## otherwise H-covered 4H-SiC(0001) with bilayer steps, reaction SiH4(g) → SiH3* + H* (dissociative adsorption; SiH3 goes to the C atom and H to the Si atom) at an atom of a step's edge and the lower terrace's nearest (bare C and bare Si), 2.62 nm² cell
transition-state theory on r2SCAN+rVV10 results
remark: this method missed its lab check on barriers
log10 r (r in s⁻¹ per free site), from the gas phase at 1 Torr and 1100 °C: 3.8
log10 r (r in s⁻¹ per free site), from the gas phase at 1 Torr and 1350 °C: 3.9
log10 r (r in s⁻¹ per free site), from the gas phase at 1 Torr and 1600 °C: 4.0

## otherwise Cl-covered Si(001)-2×1, reaction SiH2I2(g) → SiH2I* + I* (dissociative adsorption) at the two atoms of one dimer (bare Si and bare Si), 2.36 nm² cell
transition-state theory on r2SCAN+rVV10 results
remark: this method missed its lab check on barriers
log10 r (r in s⁻¹ per free site), from the gas phase at 1 Torr and 800 °C: 4.0
log10 r (r in s⁻¹ per free site), from the gas phase at 1 Torr and 1000 °C: 3.5
log10 of the rate constant in s⁻¹ from the adsorbed state at 400 °C: 11.7
log10 of the rate constant in s⁻¹ from the adsorbed state at 600 °C: 11.8
log10 of the rate constant in s⁻¹ from the adsorbed state at 800 °C: 11.9
log10 of the rate constant in s⁻¹ from the adsorbed state at 1000 °C: 11.9

## Ge(100)-(2×1) surface with one OH and one H per dimer (all OH on the same side of the dimer row), etch step (*Ge)2(*GeH)Ge(OH) + HCl(g) → (*Ge)2(*GeH)GeCl + H2O(g) (HCl replacing OH), at the Ge that starts bonded to O at 1.80, Ge at 2.44, Ge at 2.45 and Ge at 2.52 Å, whose 1.80 Å bond breaks, 1.28 nm² cell
transition-state theory on HSE06-D3(BJ)//r2SCAN+rVV10 results
remark: r2SCAN+rVV10 missed its lab check on barriers; a higher saddle may lie on the way; the saddle covers only a later part of the step
log₁₀ of the barrier-crossing rate (s⁻¹ per free site) from the gas phase at 600 °C and 1 Torr: 4.7
lg(k/s⁻¹) for surmounting the energy barrier from the path's initial geometry at 25 °C: 10.7
lg(k/s⁻¹) for surmounting the energy barrier from the path's initial geometry at 250 °C: 11.6
lg(k/s⁻¹) for surmounting the energy barrier from the path's initial geometry at 600 °C: 12.2

## a-SiO$_2$ surface, OH coverage 4.1 nm⁻², etch step (*O)3Si(OH) + HI(g) → (*O)3SiI + H2O(g) (HI replacing OH), reactant-state bonds at one Si centre: r(Si–O) = 1.59/1.61/1.64/1.65 Å, cell area = 1.45 nm²
transition-state theory on ωB97M-V//r2SCAN+rVV10 with a CCSD(T) cluster correction results
remark: r2SCAN+rVV10 missed its lab check on barriers; a lower path may exist; one patch of a glass that a learned potential made; one site of one small amorphous model; the surface is metastable, as it has a lower form
log10 r (r in s⁻¹ per free site) from the gas phase at 1 Torr, 25 °C: -23.4
log10 r (r in s⁻¹ per free site) from the gas phase at 1 Torr, 250 °C: -12.2
log10 r (r in s⁻¹ per free site) from the gas phase at 1 Torr, 600 °C: -6.2
log10 of the rate constant (s⁻¹) from the adsorbed state at 25 °C: -17.1
log10 of the rate constant (s⁻¹) from the adsorbed state at 250 °C: -4.2
log10 of the rate constant (s⁻¹) from the adsorbed state at 600 °C: 2.7

## otherwise H-covered Si(001)-2×1, reaction SiHCl3(g) → SiCl3* + H* (dissociative adsorption; SiCl3 goes to the Si atom and H to the Ge atom) at the two atoms of one dimer (bare Si and bare Ge), 2.36 nm² cell
transition-state theory on HSE06-D3(BJ)//r2SCAN+rVV10 results
remark: r2SCAN+rVV10 missed its lab check on barriers
log10 r (r in s⁻¹ per free site), from the gas phase at 1 Torr and 400 °C: 0.4
log10 r (r in s⁻¹ per free site), from the gas phase at 1 Torr and 600 °C: 0.6
log10 r (r in s⁻¹ per free site), from the gas phase at 1 Torr and 800 °C: 0.8
log10 r (r in s⁻¹ per free site), from the gas phase at 1 Torr and 1000 °C: 1.0
log10 of the rate constant in s⁻¹ from the adsorbed state at 400 °C: 7.7
log10 of the rate constant in s⁻¹ from the adsorbed state at 600 °C: 8.7

## β-Si$_3$N$_4$(0001) with surface group densities of 6.0 nm⁻² for NH$_2$ and 6.0 nm⁻² for NH, etch step (*N)2ZrF2 + H2O(g) → (*N)ZrF2(OH) + *NH (H2O breaking the Zr-N back bond; once the site has reacted with 1 HF; Zr in place of the reacting Si atom; the site also has a dative bond to *NH; the site also has a dative bond to *NH2), 1.50 nm² supercell
transition-state theory on rev-vdW-DF2//r2SCAN+rVV10 results
remark: r2SCAN+rVV10 missed its lab check on barriers
log₁₀ of the barrier-crossing rate (s⁻¹ per free site) from the gas phase at 25 °C and 1 Torr: -10.5
log₁₀ of the barrier-crossing rate (s⁻¹ per free site) from the gas phase at 250 °C and 1 Torr: -5.4
log₁₀ of the barrier-crossing rate (s⁻¹ per free site) from the gas phase at 600 °C and 1 Torr: -2.5
log10 of the rate constant in s⁻¹ for reaction from the adsorbed state at 25 °C: -9.0
log10 of the rate constant in s⁻¹ for reaction from the adsorbed state at 250 °C: -0.2
log10 of the rate constant in s⁻¹ for reaction from the adsorbed state at 600 °C: 4.5